First-principles data

compound & case & method & remark & result \\
\hline
amorphous InZnO_x (In/Zn = 1/2) & O atom (bonded to 2 In and 2 Zn; 3.66 Å from the defect) at interstitial H (charge +1; as a hydroxyl; nearest metals Zn at 2.5 Å, Zn at 2.5 Å, In at 2.7 Å, In at 2.9 Å and Zn at 3.1 Å) & r2SCAN & such values missed their lab check; a learned potential made the glass; includes a lasting rearrangement of the glass; the sign means little, as η is near 1 & quadrupole coupling C_Q of ¹⁷O 1.86 MHz; field-gradient asymmetry η 0.99 \\
non-crystalline In–Ga–Zn oxide with [In]:[Ga]:[Zn] = 1:3:6 & O atom (bonded to 2 Ga and 2 Zn; to 2 Ga and 1 Zn without the defect; 3.62 Å from the defect) at interstitial H (charge -1; as H on metal; nearest metals Ga at 1.7 Å, Zn at 1.8 Å, Ga at 2.2 Å, Ga at 2.6 Å and In at 3.5 Å) & HSE06 on r²SCAN geometries & such values missed their lab check; a learned potential made the glass; usually not the lowest form at this charge & quadrupole coupling C_Q of ¹⁷O -4.32 MHz \\
amorphous form of InGaZnO$_{4}$ & O atom (bonded to 1 In, 1 Ga and 1 Zn at 1.80 to 2.06 Å), non-defective cell, melt-quench realization 3 & r2SCAN & such values missed their lab check; a learned potential made the glass & quadrupole coupling C_Q of ¹⁷O 5.57 MHz; field-gradient asymmetry η 0.34 \\
amorphous Ga-Zn oxide (Ga:Zn = 5:1) & O atom (bonded to 2 Ga and 2 Zn at 1.92 to 2.10 Å), defect-free, quenched sample 1 & r²SCAN with semicore states & such values missed their lab check; a learned potential made the glass; the sign means little, as η is near 1 & quadrupole coupling C_Q of ¹⁷O -1.70 MHz \\
amorphous In-Zn oxide (In:Zn = 5:1) & O atom (bonded to 4 In at 2.06 to 2.36 Å), defect-free, quenched sample 2 & r²SCAN with semicore states & such values missed their lab check; a learned potential made the glass & quadrupole coupling C_Q of ¹⁷O -2.38 MHz \\
amorphous In-Ga-Zn oxide (In:Ga:Zn = 1:2:1) & O atom (bonded to 2 In, 1 Ga and 1 Zn; 3.89 Å from the defect) at interstitial H (charge +1; as a hydroxyl; nearest metals Ga at 2.4 Å, In at 2.6 Å, In at 2.7 Å, In at 2.9 Å and In at 3.0 Å) & LAK on r²SCAN geometries & such values missed their lab check; a learned potential made the glass & quadrupole coupling C_Q of ¹⁷O 1.28 MHz \\
amorphous GaZnO_x (Ga/Zn = 2/1) & O atom (bonded to 2 Ga and 1 Zn; 3.31 Å from the defect) at interstitial H (charge -1; as a hydroxyl; nearest metals Ga at 2.4 Å, Zn at 2.4 Å, Ga at 2.7 Å, Ga at 2.9 Å and Ga at 2.9 Å) & r2SCAN & such values missed their lab check; a learned potential made the glass; metals trap two of the electrons, and in HSE06 such forms are almost never as stable as charge +1; includes a lasting rearrangement of the glass & quadrupole coupling C_Q of ¹⁷O 5.68 MHz; field-gradient asymmetry η 0.59 \\
amorphous In2O3 & O atom (bonded to 4 In; 3.89 Å from the defect) at an O vacancy holding two H (charge +2; as one H on metal and a hydroxyl; the missing O was bonded to 4 In; nearest metals In at 2.1 Å, In at 2.5 Å, In at 2.8 Å, In at 2.9 Å and In at 3.5 Å) & LAK on r²SCAN geometries & such values missed their lab check; a learned potential made the glass & quadrupole coupling C_Q of ¹⁷O 3.36 MHz \\
amorphous In-Zn oxide (In:Zn = 2:1) & O atom (bonded to 2 In and 2 Zn; 3.70 Å from the defect) at interstitial H (charge -1; as a hydroxyl; nearest metals Zn at 2.3 Å, Zn at 2.5 Å, In at 2.7 Å, In at 2.9 Å and In at 2.9 Å) & LAK on r²SCAN geometries & such values missed their lab check; a learned potential made the glass; it may ionize in a larger cell; metals trap two of the electrons, and in HSE06 such forms are almost never as stable as charge +1; includes a lasting rearrangement of the glass & quadrupole coupling C_Q of ¹⁷O 1.80 MHz \\
amorphous In-Zn oxide (In:Zn = 1:1) & O atom (bonded to 1 In and 3 Zn; 2.53 Å from the defect) at an O vacancy holding two H (charge 0; as two H on metals; the missing O was bonded to 4 In; nearest metals In at 2.1 Å, In at 2.2 Å, In at 2.2 Å, In at 2.3 Å and Zn at 3.5 Å) & LAK on r²SCAN geometries & such values missed their lab check; a learned potential made the glass; the sign means little, as η is near 1 & quadrupole coupling C_Q of ¹⁷O 2.69 MHz \\
non-crystalline In–Ga–Zn oxide with [In]:[Ga]:[Zn] = 4:2:3 & O atom (bonded to 4 In; 2.59 Å from the defect) at an O vacancy (charge 0; the missing O was bonded to 2 In and 2 Zn; nearest metals In at 2.1 Å, Zn at 2.1 Å, Zn at 2.6 Å, In at 3.2 Å and In at 3.5 Å) & HSE06 on r²SCAN geometries & such values missed their lab check; a learned potential made the glass; it may ionize in a larger cell; includes a lasting rearrangement of the glass & quadrupole coupling C_Q of ¹⁷O -3.70 MHz \\
non-crystalline In–Ga–Zn oxide with [In]:[Ga]:[Zn] = 2:2:1 & O atom (bonded to 4 In; 3.73 Å from the defect) at interstitial H (charge +1; as a hydroxyl; nearest metals Ga at 2.5 Å, Ga at 2.5 Å, In at 2.6 Å, Ga at 2.7 Å and In at 3.1 Å) & LAK on r²SCAN geometries & such values missed their lab check; a learned potential made the glass & quadrupole coupling C_Q of ¹⁷O -2.81 MHz \\
amorphous form of Ga$_{2}$O$_{3}$ & O atom (bonded to 3 Ga; 3.92 Å from the defect) at an O vacancy holding one H (charge +1; as H on metal; the missing O was bonded to 3 Ga; nearest metals Ga at 1.7 Å, Ga at 2.0 Å, Ga at 2.0 Å, Ga at 2.9 Å and Ga at 3.1 Å) & r2SCAN & such values missed their lab check; a learned potential made the glass & quadrupole coupling C_Q of ¹⁷O 6.12 MHz; field-gradient asymmetry η 0.19 \\
amorphous InGaO_x (In/Ga = 1/1) & O atom (bonded to 3 In and 1 Ga; 2.70 Å from the defect) at interstitial H (charge +1; as a hydroxyl; nearest metals Ga at 2.4 Å, In at 2.6 Å, Ga at 2.9 Å, In at 3.0 Å and In at 3.2 Å) & r2SCAN & such values missed their lab check; a learned potential made the glass & quadrupole coupling C_Q of ¹⁷O -3.10 MHz; field-gradient asymmetry η 0.55 \\
non-crystalline In–Ga–Zn oxide with [In]:[Ga]:[Zn] = 2:1:1 & O atom (bonded to 3 In and 1 Zn; 4.00 Å from the defect) at interstitial H (charge +1; as a hydroxyl; nearest metals In at 2.6 Å, In at 2.7 Å, In at 2.7 Å, Zn at 2.8 Å and Ga at 3.2 Å) & r2SCAN & such values missed their lab check; a learned potential made the glass & quadrupole coupling C_Q of ¹⁷O -3.52 MHz; field-gradient asymmetry η 0.51 \\
amorphous In-Ga-Zn oxide (In:Ga:Zn = 1:3:2) & O atom (bonded to 2 In and 1 Ga; to 3 In and 1 Ga without the defect; 3.34 Å from the defect) at interstitial H (charge -1; as a hydroxyl; nearest metals Zn at 2.4 Å, In at 2.7 Å, In at 2.8 Å, Ga at 2.8 Å and Ga at 3.0 Å) & HSE06 on r²SCAN geometries & such values missed their lab check; a learned potential made the glass; it may ionize in a larger cell; metals trap two of the electrons, and in HSE06 such forms are almost never as stable as charge +1 & quadrupole coupling C_Q of ¹⁷O 4.79 MHz \\
amorphous In-Ga-Zn oxide (In:Ga:Zn = 5:1:6) & O atom (bonded to 1 In, 1 Ga and 2 Zn at 1.85 to 2.11 Å), defect-free, quenched sample 4 & LAK on r²SCAN geometries & such values missed their lab check; a learned potential made the glass & quadrupole coupling C_Q of ¹⁷O 2.77 MHz \\
amorphous In-Ga-Zn oxide (In:Ga:Zn = 2:1:2) & O atom (bonded to 2 In and 1 Zn; 2.96 Å from the defect) at interstitial H (charge -1; as H on metal; nearest metals In at 1.9 Å, In at 2.0 Å, Zn at 3.1 Å, Zn at 3.3 Å and Zn at 3.5 Å) & r2SCAN & such values missed their lab check; a learned potential made the glass; usually not the lowest form at this charge; includes a lasting rearrangement of the glass & quadrupole coupling C_Q of ¹⁷O 5.50 MHz; field-gradient asymmetry η 0.35 \\
amorphous GaZnO_x (Ga/Zn = 1/5) & O atom (bonded to 1 Ga and 3 Zn; 2.86 Å from the defect) at interstitial H (charge +1; as a hydroxyl; nearest metals Zn at 2.4 Å, Zn at 2.6 Å, Zn at 2.6 Å, Zn at 3.0 Å and Ga at 3.0 Å) & HSE06 on r²SCAN geometries & such values missed their lab check; a learned potential made the glass & quadrupole coupling C_Q of ¹⁷O -3.93 MHz \\
amorphous InZnO_x (In/Zn = 1/3) & O atom (bonded to 1 In and 4 Zn; 2.91 Å from the defect) at an O vacancy holding one H (charge -1; as H on metal; the missing O was bonded to 1 In and 3 Zn; nearest metals Zn at 2.0 Å, Zn at 2.1 Å, Zn at 2.4 Å, In at 2.5 Å and Zn at 3.1 Å) & r2SCAN & such values missed their lab check; a learned potential made the glass; it may ionize in a larger cell; metals trap two of the electrons, and in HSE06 such forms are almost never as stable as charge +1; includes a lasting rearrangement of the glass & quadrupole coupling C_Q of ¹⁷O 1.82 MHz; field-gradient asymmetry η 0.86 \\
amorphous In-Ga-Zn oxide (In:Ga:Zn = 1:1:2) & O atom (bonded to 2 In and 2 Zn; 3.79 Å from the defect) at interstitial H (charge -1; as a hydroxyl; nearest metals Zn at 2.4 Å, Zn at 2.5 Å, In at 2.7 Å, Zn at 2.8 Å and Zn at 3.3 Å) & HSE06 on r²SCAN geometries & such values missed their lab check; a learned potential made the glass; metals trap two of the electrons, and in HSE06 such forms are almost never as stable as charge +1; includes a lasting rearrangement of the glass & quadrupole coupling C_Q of ¹⁷O 1.97 MHz \\
non-crystalline In–Ga–Zn oxide with [In]:[Ga]:[Zn] = 3:1:1 & O atom (bonded to 3 Ga; 2.85 Å from the defect) at an O vacancy holding one H (charge +1; as H on metal; the missing O was bonded to 2 In and 2 Zn; nearest metals Zn at 1.8 Å, In at 2.2 Å, Zn at 2.6 Å, In at 3.1 Å and Ga at 3.1 Å) & r2SCAN & such values missed their lab check; a learned potential made the glass & quadrupole coupling C_Q of ¹⁷O 6.05 MHz; field-gradient asymmetry η 0.13 \\
amorphous InGaO_x (In/Ga = 3/1) & O atom (bonded to 2 In and 1 Ga at 1.85 to 2.20 Å), non-defective cell, melt-quench realization 3 & HSE06 on r²SCAN geometries & such values missed their lab check; a learned potential made the glass & quadrupole coupling C_Q of ¹⁷O 5.03 MHz \\
amorphous In-Ga oxide (In:Ga = 1:2) & O atom (bonded to 1 In and 2 Ga at 1.84 to 2.07 Å), defect-free, quenched sample 1 & HSE06 on r²SCAN geometries & such values missed their lab check; a learned potential made the glass & quadrupole coupling C_Q of ¹⁷O 5.72 MHz \\
non-crystalline In–Ga–Zn oxide with [In]:[Ga]:[Zn] = 2:1:3 & O atom (bonded to 2 In and 1 Ga; 3.80 Å from the defect) at an O vacancy (charge +2; the missing O was bonded to 1 In, 1 Ga and 2 Zn; nearest metals Zn at 2.1 Å, Zn at 2.2 Å, In at 2.4 Å, Ga at 2.5 Å and In at 3.0 Å) & r2SCAN & such values missed their lab check; a learned potential made the glass & quadrupole coupling C_Q of ¹⁷O 5.03 MHz; field-gradient asymmetry η 0.56 \\
amorphous GaZnO_x (Ga/Zn = 1/1) & O atom (bonded to 3 Zn; 3.20 Å from the defect) at an O vacancy (charge 0; the missing O was bonded to 1 Ga and 3 Zn; nearest metals Zn at 1.5 Å, Ga at 1.7 Å, Zn at 1.8 Å, Zn at 2.5 Å and Ga at 3.3 Å) & r2SCAN & such values missed their lab check; a learned potential made the glass & quadrupole coupling C_Q of ¹⁷O 4.51 MHz; field-gradient asymmetry η 0.32 \\